First-principles data

crystal & system & method & remark & formation energy (against Ir(cod)Cp(g)) [eV] & formation energy (against Ir(s), CH4(g) and H2(g)) [eV] \\
\hline
Ir(cod)Cp adsorbed on Ir(211) & cod: 1,5-cyclooctadiene & r2SCAN+rVV10//rev-vdW-DF2 & the same calculation in rev-vdW-DF2 missed its lab check; an adsorbate's ring lies on the surface, and has nearly left its metal & -4.59 & 11.46 \\